- Mg4AsBr3Cl2 in P31m, V_Mg^0 (next to 2 As and 3 Br), 30-atom cell: r²SCAN+rVV10 net spin moment of the cell 2 μB, largest spin moment on one atom 0.363 μB
- monoclinic CdMnTi<sub>2</sub>O<sub>6</sub> in Pc, gallium-on-cadmium substitution, substitution level 1/4: PBEsol (remark: not the ground state; doubtful: the moment doesn't fit the electron count, so bands are partly filled on this k-mesh) net spin moment of the cell 19.92 μB, largest spin moment on one atom 3.986 μB
- trigonal ordered Sc<sub>0.5</sub>Al<sub>0.5</sub>N in P3m1, neutral nitrogen vacancy defect (next to 3 Al and 1 Sc), 36-atom simulation cell: B3LYP (remark: doubtful) net spin moment of the cell 0.250 μB, largest spin moment on one atom 0.022 μB
- monoclinic GaAl<sub>5</sub>P<sub>6</sub> in Cm, neutral aluminum vacancy defect (site 3 of 5), 36-atom simulation cell: MS2 net spin moment of the cell 3 μB, largest spin moment on one atom 0.238 μB
- rhombohedral ordered Ge<sub>1.5</sub>Si<sub>1.5</sub>N<sub>4</sub> in R-3m, indium-on-germanium substitution (6-fold site), substitution level 1/6: PBEsol net spin moment of the cell 0.997 μB, largest spin moment on one atom 0.098 μB
- tetragonal perovskite BaTiO<sub>3</sub>, neutral barium vacancy defect, 30-atom simulation cell: PBEsol (remark: doubtful) net spin moment of the cell 0.437 μB, largest spin moment on one atom 0.056 μB
- rhombohedral ordered InP<sub>0.5</sub>As<sub>0.25</sub>Sb<sub>0.25</sub> in R3m, magnesium-on-indium substitution (next to 3 P and 1 Sb), substitution level 1/16: PBE (remark: doubtful: the moment doesn't fit the electron count, so bands are partly filled on this k-mesh) net spin moment of the cell 0.630 μB, largest spin moment on one atom 0.058 μB
- monoclinic GaAlS<sub>3</sub> in C2/m, germanium-on-gallium substitution, 16.7% Ge-doped: PBE net spin moment of the cell 0.927 μB, largest spin moment on one atom 0.131 μB
- trigonal InAl<sub>2</sub>P<sub>2</sub>As in P3m1, sulfur-on-phosphorus substitution (next to 4 Al), substitution level 1/8: PBEsol (remark: doubtful) net spin moment of the cell 0.218 μB, largest spin moment on one atom 0.007 μB
- trigonal ordered In<sub>0.25</sub>Ga<sub>0.75</sub>Se<sub>0.5</sub>S<sub>0.5</sub> in P3m1, neutral gallium vacancy defect (next to 1 Ga and 3 Se), 32-atom simulation cell: PBE+D3(BJ) (remark: doubtful: the moment doesn't fit the electron count, so bands are partly filled on this k-mesh) net spin moment of the cell 0.778 μB, largest spin moment on one atom 0.121 μB
- rhombohedral ordered GaP<sub>0.5</sub>As<sub>0.5</sub> in R3m, tin-on-arsenic substitution (site 2 of 2), substitution level 1/8: TASK (remark: doubtful: the moment doesn't fit the electron count, so bands are partly filled on this k-mesh) net spin moment of the cell 0.556 μB, largest spin moment on one atom 0.102 μB
- trigonal ordered Ge<sub>0.75</sub>Si<sub>0.25</sub> in P3m1, neutral germanium vacancy defect (site 6 of 9), 48-atom simulation cell: LDA (remark: doubtful) net spin moment of the cell 0.000 μB
- Al2AsP in P3m1, neutral P vacancy, 36-atom cell: HSE06 net spin moment of the cell 1 μB, largest spin moment on one atom 0.061 μB
- monoclinic ordered Hf<sub>1.5</sub>Zr<sub>1.5</sub>N<sub>2</sub>O<sub>3</sub> in Cm, carbon-on-nitrogen substitution (site 4 of 4), substitution level 1/8: PBEsol net spin moment of the cell 0.999 μB, largest spin moment on one atom 0.269 μB
- t-HfO<sub>2</sub>, neutral hafnium vacancy defect, 24-atom simulation cell: PW91 net spin moment of the cell 4 μB, largest spin moment on one atom 0.704 μB
- MgO in Fm-3m, Cu substituting for Mg, 1 in 16: PBEsol+U net spin moment of the cell 1 μB, largest spin moment on one atom 0.540 μB